vdW-DF2 gives BCo2ScSi(100) in No. 107 (5.4 Å film) an electronic density of states near the Fermi level (within about 0.2 eV) of 0.726 states/eV per atom.
r²SCAN gives CsCl-type CdLu(110) in No. 221 (12.8 Å film) an electronic density of states near the Fermi level (within about 0.2 eV) of 0.754 states/eV per atom.
PBEsol predicts that Ba2CuPPd6(11-20) in No. 166 (6.8 Å film) has an electronic density of states near the Fermi level (within about 0.2 eV) of 0.511 states/eV per atom.
LDA predicts that a (0001) film of Ni2Sn3 (about 11 Å thick) has an electronic density of states near the Fermi level (within about 0.2 eV) of 0.629 states/eV per atom.